ScAlAs2S8 in P-4, tetragonal by r2SCAN+D3(BJ)-ATM (remark: doubtful: the cell and its end members may not have kept one structure) -> mixing energy relative to ScAsS4 and AlAsS4 in the I-4 structure 11.82 meV per atom